First-principles data

We ran r2SCAN on orthorhombic LaAuAl4 [Cmcm] and found that its states at the Fermi level is 0.26 per eV per atom. When K3FeTa2O9 [P-3m1] is calculated with r2SCAN+U, the magnetisation is 0.42 T and the spin polarisation at Fermi level is -96 %. We ran r2SCAN on orthorhombic HfPd2Cu [Pmmn] and found that its field gradient Vzz (Hf) is 10.4 ×10²¹ V/m², its field gradient's asymmetry (Hf) is 0.06, its quadrupole coupling size (Hf) is 845 MHz, its highest NQR line (Hf) is 181 MHz, its field gradient Vzz (Pd) is -3.13 ×10²¹ V/m² and its field gradient's asymmetry (Pd) is 0.50. When tetragonal Sr2Ag2TeSF2 [P4mm] is calculated with r2SCAN, the gap slope with pressure is 50.9 meV/GPa, the calculated gap slope with log volume is -2.91 eV, the calculated least direct gap slope with log volume is -2.91 eV and the hydrostatic bulk modulus is 57.2 GPa.